{"formula": "dihafnium nitride (Hf₂N)", "sg": "Pnnm", "xc": "DFT-r2SCAN", "density [g cm⁻³]": 13.41, "E_hull (compound itself excluded from the hull) [meV/atom]": 5, "cohesive energy per atom [eV per atom]": 7.19, "density of states at the Fermi level [per eV per atom]": 0.38}
{"formula": "BaGa₂Sb₂O₇", "sg": "R32", "xc": "r2SCAN+rVV10", "density [g cm⁻³]": 4.92, "E_hull (compound itself excluded from the hull) [meV/atom]": 38, "cohesive energy per atom [eV per atom]": 4.87}